We ran DFT (r2SCAN) on Ru2 Ta1 Ti1 [Fm-3m, #225] and found that its mean magnitude of the group velocity on the Fermi surface is 3.557 10⁵ m/s. We ran PET-OMat-S (machine-learned potential) on Ba1 O6 Sr1 Zr2 [Fm-3m, #225] and found that its incompressibility is 150 GPa. We ran GFN1-xTB (tight binding) on C8 Si7 Zr1 [P3m1, #156] and found that its m_e* is 4.41 m0. We ran DFT-PBEsol on C5 Hf3 V1 W1 [R3m, #160] and found that its atomic volume is 11 A^3/atom. We ran optB88-vdW on Se1 Te1 Zr1 [P6_3mc, #186] (using the MoSeTe cell parameters) and found that its computed bandgap energy is 0.0 eV. We ran r2SCAN+rVV10 on Zn3 Zr1 [Pm-3m, #221] (using the ZrHg3 cell parameters) and found that its density of states N(E) averaged over approximately E_F ± 0.2 eV is 0.784 states/eV per atom and its mean magnitude of the group velocity on the Fermi surface is 4.034 10⁵ m/s. We ran CHGNet 0.3.0 (machine-learned potential) on Al1 Ga3 In3 Sb7 [R3m, #160] (uniaxial strain ε = -3% along [0001]) and found that its strain energy per atom is 1.579 meV atom⁻¹ and its longitudinal stress in uniaxial tension (+) or compression (−) is -0.496 GPa. When BaSrTi2O6 (BST50) [P4mm, #99] (under biaxial strain of +1% in the (110) plane) is calculated with DFT-PBEsol, the cell parameter a is 3.938 Å, the unit cell dimension c is 8.024 Å, the theoretical density is 5.562 g/cm^3, the average nearest-neighbor distance is 2.073 Å, the smallest first-neighbour distance of oxygen is 1.823 Å and the first-shell O bond distance (max.) is 2.091 Å. When InBNP [P3m1] is calculated with PBE+D3, the atomic volume is 14 A^3/atom. When C6 Si5 Sn1 [R3, #146] is calculated with PBEsol0, the computed direct gap E_g,dir is 4.201 eV. When Cs1 K1 O1 [F-43m, #216] (under biaxial strain of -0.8% in the (111) plane) is calculated with MACE-MPA-0 (machine-learned potential), the strain energy per atom is -2.823 meV atom⁻¹ and the mean in-plane stress (negative in compression) is 1.464 GPa. We ran PET-OMat-S (machine-learned potential) on L12 MnNi3 [Pm-3m, #221] (under biaxial strain of +1% in the (111) plane) and found that its strain energy per atom is 2.641 meV atom⁻¹ and its mean in-plane stress (negative in compression) is 3.674 GPa.